First-principles data

r2SCAN on r2SCAN+rVV10 geometries run on bare amorphous InGaZnO₄ substrate, intact adsorbed Ti(NMe2)4, coverage 0.86 per nm² (remark: one small patch, and a learned potential made the glass; at best metastable, as a reacted form is lower) finished: change in the vacuum energy level from the adsorbate-free to the adsorbate-covered surface = -1.48 eV
r2SCAN with HSE06 band edges run on wurtzite ZnO (P63mc), interstitial Pd (remark: a lower state may be missing; less sure for a partly filled d or f shell; a charge may not be stable; an unsure finite-size correction; the host's gap may be too narrow) finished: (+2/+3) triple donor level above the valence band = 0.19 eV, (+2/+3) triple donor level below the conduction band = 2.35 eV
r2SCAN+rVV10 run on five-coordinate site of α-AlF₃(01-12), reaction Al* + 3 F* + 2 CO(g) → Al vacancy + AlF3(CO)2(g) at a top Al atom (originally bonded to 5 F), 1.92 nm² cell (remark: not checked against measurements) finished: net reaction energy per atom removed = 4.52 eV
rev-vdW-DF2 run on substrate-free 1L h-BN with one adsorbed N atom finished: stable defect charge q (E_F = midgap) = -1 e
DFT-r2SCAN run on β-gallia (C2/m, #12), fluorine–hydrogen complex (F_{O}–Hᵢ), charge 0, at a 3-fold site of O, C1 symmetry, local vibrational mode: the 3rd highest of 3, a bend or wag of H across its bonds to Ga and Ga finished: harmonic vibrational wavenumber = 1039 cm-1
DFT-r2SCAN run on beta-silicon nitride, silicon–oxygen complex (Si_{N}–Oᵢ), charge -3, on the N site with 3 Si at 1.73 to 1.74 Å finished: Bader charge on a single Si atom at 1.4 Å from the defect centre = -0.05 e, net Bader charge of one silicon atom located 1.6 Å from the center of the defect, for the lower-valued of 2 kinds of site there = 2.13 e, net Bader charge of one silicon atom located 1.6 Å from the center of the defect, for the higher-valued of 2 kinds of site there = 2.59 e, Bader charge on a single Si atom at 2.0 Å from the defect centre = 1.80 e, Bader charge on a single N atom at 2.8 Å from the defect centre = -2.31 e, mean Bader charge per atom for 3 N atoms lying 2.9 Å from the defect center = -2.29 e
HSE06-D3(BJ)//r2SCAN+rVV10 run on LaF₃ surface with (0001) orientation, reaction La(C2H5)3* → La vacancy + La(C2H5)3(g) at a top La atom (originally bonded to 9 F), 1.33 nm² cell (remark: not checked against measurements) finished: energy change on desorption of the etch product = 3.94 eV
DFT-PBEsol run on monoclinic (P21/c) ZrO2 with In on 3.12% of the cation sites and Ta on 3.12% of the cation sites, stress-free, one quasi-random Zr30InTaO64 cell (remark: not checked against measurements) finished: shortest pseudocubic lattice parameter = 5.124 Å, length of the middle pseudocubic axis = 5.207 Å, length of the longest pseudocubic cell edge = 5.294 Å
HSE06-D3(BJ)//r2SCAN+rVV10 with a ωB97M-V cluster correction run on F-covered Ge(111), reaction H2(g) + F* → H* + HF(g) (exchange with a surface group; the two bonds swap partners) at a surface Ge atom, 1.25 nm² cell (remark: not checked against measurements) finished: reactant adsorption energy (negative if bound) = -0.05 eV, reaction energy ΔE, separated reactants → separated products = 0.02 eV
optB88-vdW//r2SCAN+rVV10 run on a-TiO₂ slab with 4.1 surface OH per nm², reaction C6H11* + H2 → C6H12 + H* at a full inhibitor layer of 3-hexyne (bound by hexyne + H* → C6H11*; 2.7 per nm²), 1.46 nm² cell (remark: r2SCAN+rVV10 missed its lab check on layers' densities and losses; one patch of a glass that a learned potential made) finished: barrier height measured from the adsorbed state = 3.13 eV, E_TS − E(separated reactants) = 3.03 eV, E(adsorbed products) − E(separated reactants) = -0.69 eV, overall reaction energy, separated reactants to separated products = 0.12 eV, energy required to desorb the gaseous product = 0.80 eV
a collision-limit estimate on CCSD(T)//PBE0-D3(BJ) run on the gas-phase reaction P(iBu)3 → P(iBu)2 + iBu (remark: not checked against measurements) finished: log10 of the upper limit to the high-pressure-limit rate constant (s⁻¹) at 200 °C = -11.5, log10 of the upper limit to the high-pressure-limit rate constant (s⁻¹) at 300 °C = -5.7, log10 of the upper limit to the high-pressure-limit rate constant (s⁻¹) at 400 °C = -1.6
PBE0-D3(BJ)//ωB97X-D3(BJ) run on ion-pair production in the gas phase (e + WH₂F₄ → WH₂F₃⁺ + F⁻ + e) (remark: not checked against measurements) finished: 0 K thermochemical limit for the reaction = 10.13 eV
non-spin-polarized r2SCAN+rVV10//rev-vdW-DF2 run on SiH(CH₃)₂* fragmentation step giving SiHCH₃* + CH₃* on an Ru(0001) slab (remark: the same calculation in rev-vdW-DF2 missed its lab check; these minima needn't be the lowest) finished: forward activation energy from the local minimum immediately preceding the transition state = 0.347 eV, reverse barrier from the local minimum just after the transition state = 0.443 eV
optB88-vdW//rev-vdW-DF2 run on reaction Ni(tmeda)Cl2* → NiCl2* + tmeda* on Ni-terminated δ-Ni2Si(100) (axes b < a < c), tmeda: tetramethylethylenediamine (remark: the same calculation in rev-vdW-DF2 missed its lab check; the path may rise further; only an estimate, as no saddle converged) finished: E_a from the adsorbed reactant = 0.20 eV, transition-state energy relative to the gas-phase reactant = -2.50 eV
RPBE ΔSCF on r2SCAN+rVV10 geometries run on bare Rh(111), surface Rh atom (bonded to 9 Rh, and to Si and Br of the adsorbate; 0.2 Å above the adsorbate-free surface's top heavy atom) beside reacted SiBr4 (split into BrSi (on Rh) and 3 × Br (on Rh)), coverage 1.01 per nm² (remark: its lab check passed, but had no case like this; other products may be lower) finished: Rh 3d5/2 core-electron binding energy (CEBE) from E_F on a scale anchored to one measured line = 306.95 eV, E_B(Rh 3d5/2) − E_B(substrate Rh 3d5/2) = -0.27 eV
r2SCAN-D4//ωB97X-D3(BJ) run on gaseous YI3, name: yttrium triiodide (remark: not checked against measurements; probably a little low, as the bonds to iodine come out too short) finished: vertical electron affinity = 1.72 eV, E(neutral) − E(anion) at the anion's equilibrium geometry = 1.91 eV
ωB97M-V//ωB97X-D3(BJ) run on gaseous BBrI2, name: bromodiiodoborane finished: I 5p contribution to the hole orbital after ionisation without geometry relaxation = 95 %, Br 4p contribution to the hole orbital after ionisation without geometry relaxation = 5 %, RMS radius of the orbital vacated by vertical ionization = 2.4 Å
DLPNO-CCSD(T)/CBS//B3LYP-D4 plus ωB97M-V/SMD solvation run on reaction of HF with SiH₃(GeH₃) in water to give GeH₃F and SiH₄, undissociated molecules at 1 mol/L in pure water, no explicit solvent (remark: checked against only a few measurements; the continuum hydrates HF too weakly) finished: Gibbs free energy of reaction at 25 °C = -32.4 kJ mol⁻¹
transition-state theory on r2SCAN+rVV10 run on TiN(100) (clean surface), reaction [C4H7O]* + Mo(cht)(CO)3 → [C4H7O]Mo(cht)(CO)2* + CO (Mo(cht)(CO)3 = tricarbonyl(cycloheptatriene)molybdenum) at a full inhibitor layer of butanal (bound by butanal → C4H7O* + ½ H2; 5.6 per nm²), 1.78 nm² cell, gas at 10 Pa (remark: not checked against measurements; a spectator ligand has slipped on or left its metal; with estimated vibrations) finished: log10 of the rate constant of the reverse reaction in s⁻¹ at 250 °C = 8.1, decadic logarithm of the reaction probability per incident molecule at 250 °C = -30.4
DFT-r2SCAN run on molybdenum monocarbide (MoC) (P-6m2, #187), migration of the molybdenum vacancy, self-diffusion, rich limits set by the pure elements or spontaneous vacancies, ignoring other compounds (remark: this method missed its lab check; diffusion in real samples may be far faster) finished: activation energy of diffusion with equilibrium vacancies, Mo-rich = 9.09 eV, activation energy of diffusion with equilibrium vacancies, C-rich = 8.66 eV
LC-ωPBE-D3(BJ)/SMD//B3LYP-D4 run on Ge–Ge oxidation in GeF₃–GeH₃ (Ge cluster model) by HO₂⁻(aq), 3 further explicit waters, etchant at 1 mol/L, multistep oxidation (remark: this method missed its lab check; ωB97M-V's barriers for Ge and SiGe are far above those from measured etch rates) finished: Gibbs free energy barrier at 25 °C (largest rise from the reactants or any preceding minimum) = 124.5 kJ mol⁻¹, log10 of the Eyring rate constant per bond (s⁻¹) at 25 °C and 1 M etchant = -9.0
DFT-r2SCAN run on divanadium nitride (V₂N) (P-31m, #162), ruthenium diffusing by the vacancy mechanism, on V's site, paired with a vacancy of V, rich limits set by the pure elements or spontaneous vacancies, ignoring other compounds (remark: this method missed its lab check; a lower path may be missing; diffusion in real samples may be far faster) finished: activation energy of diffusion with equilibrium vacancies, V-rich = 4.96 eV, activation energy of diffusion with equilibrium vacancies, N-rich = 3.32 eV
DFT-PBEsol run on monolayer MoS₂ with an adsorbed Pt_2 cluster, unreacted with the surface (remark: the same calculation in r2SCAN+rVV10 missed its lab check) finished: energy of the heaped or upright form less the flat-lying form = 1.05 eV
rev-vdW-DF2 run on cleavage of adsorbed OH into coadsorbed H and O on an Mo(110) surface with a preexisting O coverage of 8.0 nm⁻², 1.12 nm² cell (remark: the layer rearranges into a higher form than its reference, and a lower one may exist) finished: length of the breaking O-H bond in the transition state = 1.27 Å, absolute value of the transition-state imaginary frequency, frozen slab = 1467 cm-1, total net Bader charge of the adsorbed species in the TS geometry = -0.85 e, ZPE correction to E_a,fwd = -0.16 eV
ωB97M(2)//PBE0-D3(BJ) run on the gas-phase reaction TiCp2Me2 + HF → TiCpMe2F + CpH (remark: not checked against measurements; the barrier from the reactants' complex may be much higher) finished: Δ‡H (one step, 298 K, from separated reactants) = 87.8 kJ mol⁻¹
B3LYP-D4/C-PCM run on Si–H bond breaking by F⁻ attack on Si(GeH₃)₂F-H in water (cluster model for SiGe), 3 further explicit waters, etchant at 1 mol/L, associative path (remark: this method missed its lab check) finished: Gibbs free energy increase at 25 °C between the two points that define the ωB97M-V barrier = 107.1 kJ mol⁻¹
RPBE on r2SCAN geometries run on an extra Cu atom in amorphous TiN, relaxed from the largest voids, mean over sites (remark: the same calculation in r2SCAN missed its lab check; a learned potential made the glass; the glass settled further at some sites; single hops understate the barrier to diffusion) finished: lowest single-hop migration barrier = 1.07 eV, E_sol at the saddle point of the easiest hop, referenced to bulk Cu = 2.44 eV
ωB97X-D3(BJ) run on activated complex in the gas-phase protolytic reaction between HfF₄ and HCOOH that yields Hf(HCOO)F₃ and HF, singlet path finished: imaginary frequency magnitude = 145 cm-1, net Hirshfeld charge on the first reactant moiety = -0.02 e
PBEsol on HSE06 geometries run on SiO2 on Si(110), Si dangling bond (backed by two O and one Si) (charge +1; 1.0 Å into the amorphous SiO2 from the interface; nearest its centre are Si at 0.0 Å, O at 1.6 Å and O at 1.6 Å) in a stack (remark: atoms' shifts narrowly missed their lab check; one small model of the interface) finished: defect-induced initial-state O 1s core-level shift for one atom 3.1 Å from the defect center = 0.64 eV, defect-induced initial-state O 1s core-level shift for one atom 3.4 Å from the defect center = 0.57 eV, initial-state ΔBE(Si 2p) due to the defect (avg. of 2 atoms, 3.6 Å from defect center) = 0.52 eV, defect-induced initial-state O 1s core-level shift for one atom 3.7 Å from the defect center = 0.57 eV, defect-induced O 1s core-level binding energy shift (initial-state approximation, single atom at 3.8 Å from the defect centre, lower-valued of 2 groups there) = 0.43 eV, defect-induced initial-state O 1s binding-energy shift for one atom 3.8 Å from the defect center (higher-valued of 2 site types at that distance) = 0.53 eV
ωB97M-V//r2SCAN+rVV10 with a CCSD(T) cluster correction run on α-cristobalite SiO2(101) with 4.9 single silanols per nm², reaction O-H* + SiMe3(NEt2) → O-SiMe2(NEt2)* + CH4 (first ligand exchange), 1.63 nm² cell (remark: not checked against measurements) finished: reactant adsorption energy (negative if bound) = -0.95 eV, reaction energy ΔE, separated reactants → separated products = -1.93 eV, ΔE_rxn from the separated reactants to the adsorbed products, prior to desorption = -2.16 eV, energy of desorption of the gaseous product = 0.23 eV
r2SCAN+rVV10 run on amorphous Al₂O₃ bearing 7.2 OH per nm², with adsorbed SiH₂, coverage 0.90 per nm², intact (remark: one small patch, and a learned potential made the glass; the surface is metastable, as it has a lower form; at best metastable, as a reacted form is lower in r2SCAN+rVV10; a bond of the surface opens) finished: adsorbate net charge from Bader analysis = 0.10 e, shift in the local vacuum level above the surface upon adsorption = -0.07 eV
r2SCAN+rVV10 run on one adsorbed Co atom on a (110)-oriented Ta substrate compressed by 1.5% along both in-plane directions (remark: functionals disagree on its spin) finished: adatom–Ta bond length (shortest) at the lowest-barrier diffusion transition state = 2.42 Å, adatom height at the transition state of the easiest hop, relative to the clean surface's outermost atom = 1.87 Å, Bader charge at the transition state of the lowest-barrier hop = -0.44 e, absolute value of the Hirshfeld-projected spin moment on the adatom, easiest-hop TS = 1.85 μ_B